Computed values

compound, symmetry, system, method, remark, result
a-In-Ga-O (cation ratio In:Ga = 3:1), -, "O atom (neighbours In at 2.04 Å (which has 4 O), In at 2.11 Å (6 O), In at 2.15 Å (5 O); 3.33 Å from the defect) at an O vacancy (charge +1; the missing O was bonded to 4 In; nearest metals In at 2.0 Å, In at 2.3 Å, In at 2.6 Å, In at 3.4 Å and In at 3.9 Å)", LAK on r2SCAN geometries, not checked against measurements; a learned potential made the glass; it may ionize in a larger cell; this form is never the stable one in HSE06, isotropic ¹⁷O hyperfine coupling -37.0 MHz; principal ¹⁷O hyperfine value (smallest in size) -27.5 MHz; principal ¹⁷O hyperfine value (middle in size) -27.6 MHz; principal ¹⁷O hyperfine value (largest in size) -55.9 MHz
rhombohedral TiBaO3, No. 160, Hf_Ba, r2SCAN with HSE06 band edges, a further charge may be stable, highest stable charge 2 e; lowest stable charge 0.00 e
α-cristobalite SiO2(101) surface with 4.9 single silanol groups per nm², -, "C atom (in C6H19N3OTa; bonded to 3 H and N; one of 6 alike) of the adsorbed product of the step O-Ta(NMe2)4* + H2O → O-Ta(NMe2)3(OH)* + HNMe2 (earlier: Ta(NMe2)5 binds at O-H and loses NMe2 as HNMe2), coverage 0.61 per nm²", HSE06 ΔSCF on r2SCAN+rVV10 geometries, "its lab check passed, but had no case like this; the product may have lower forms", "core-level C 1s binding energy (from the vacuum level of the adsorbate-free surface, calibrated to one measured line) 291.29 eV"
"EtCOOH adsorbed on Ir(111), with a quarter layer of O in fcc hollows (2×2)", -, "coverage 0.98 per nm², reacted: split into C3H5O (on Ir and O) and OH (on Ir), 1 C-O bond opened", rev-vdW-DF2, not checked against measurements; other products may be lower, reactive adsorption energy from the gas (negative if exothermic) -1.26 eV
N at the Σ3 (110) twist grain boundary in bcc Mo, -, "interstitial, 4.75 solute atoms per nm²", DFT-r2SCAN, -, "shortest N-Mo distance 2.05 Å; Bader charge of the N solute -1.51 e; expansion normal to the boundary, relative to the clean one 0.22 Å"
monoclinic ZrO2, P21/c, "Ru on Zr's site, net spin 2 μB at charge 0 and 1 μB at charge -1", DFT-r2SCAN, such energies were too low in their lab check, vertical emission energy if radiative (electron capture at charge 0) 1.15 eV; vertical photoionization energy (electron release from charge -1) 2.65 eV
the aqueous cleavage of the Ge-O bond of GeF3-OGe(OH)3 (a cluster model of GeO2) by HCl, -, "3 further explicit waters, etchant at 1 mol/L, its parts already together, an alternative to the lowest path found, associative path", PBE0-D3(BJ)/SMD//B3LYP-D4, "this method missed its lab check; rough, as a constrained structure stands in for a saddle", Gibbs energy barrier at 25 °C (largest rise from the reactants or any minimum reached first) 22.9 kJ/mol
a-InGaZnO4 at a low density of 4.75 g/cm³, -, "O atom (bonded to 1 In and 2 Ga at 1.84 to 2.32 Å), defect-free, quenched sample 4", LAK on r2SCAN geometries, such values missed their lab check; a learned potential made the glass, quadrupole coupling C_Q of ¹⁷O 3.93 MHz
one Ir atom on free-standing monolayer graphene with a pore from four removed atoms (one C and its three nearest neighbours) edged by 6 atoms each bearing one H, -, -, HSE06+rVV10 on r2SCAN+rVV10 geometries, not checked against measurements; a trap on the path costs more to leave; leaving the opening costs more, barrier to pass through the sheet from where it lands 1.49 eV
α-Al2O3, No. 167, "(H_i–H_i) defect complex, charge +1, spin 1/2, about C1 symmetry, nucleus: O with 1 H at 1.06 Å and 4 Al at 1.91 to 2.15 Å, 2.14 Å from the atom with the most spin", PBEsol on HSE06 geometries, this charge is never the stable one, isotropic ¹⁷O hyperfine coupling a -48.2 MHz; axial ¹⁷O hyperfine coupling b (A∥ = a + 2b) -17.4 MHz; quadrupole coupling eQVzz/h of ¹⁷O -4.07 MHz; net spin on the atom (in its Voronoi cell) 0.097 electrons
aqueous-phase deprotonation reaction [Ru(C2H3O2)(H2O)5]²⁺ → [Ru(C2H3O2)(OH)(H2O)4]⁺ + H⁺, -, "ligand, in any protonation state: acetate", PBE0-D3(BJ)/SMD//B3LYP-D4 with no outer waters and a literature proton hydration energy, the same calculation in ωB97M-V/SMD missed its lab check; the method's mean absolute error on like measurements is 4.1 log units; a structure keeps a stray imaginary mode, pKa at 25 °C -1.7
the reaction ZnF* → Zn* + F* on W(110), -, -, RPBE//rev-vdW-DF2, this method puts whole depositions too far uphill, reaction energy (each species adsorbed separately) -0.20 eV